- Mg₃BN₃ (magnesium boronitride) (space group P4/mmm, no. 123): HSE06 + SOC undoped carriers of each sign (900 K) 6.2e+16 per cm³
- defect chalcopyrite zinc gallium telluride: r2SCAN + SOC undoped carriers of each sign (600 K) 5.5e+14 per cm³, undoped carriers of each sign (900 K) 5.3e+16 per cm³
- TbAgPb (space group P6₃mc, no. 186): HSE06 undoped carriers of each sign (300 K) 3.7e+20 per cm³, undoped carriers of each sign (600 K) 3.9e+20 per cm³, undoped carriers of each sign (900 K) 4.2e+20 per cm³
- ordered InSb₀.₅P₀.₅ (space group I-42d, no. 122): HSE06 + SOC undoped carriers of each sign (600 K) 6.1e+15 per cm³, undoped carriers of each sign (900 K) 1.3e+17 per cm³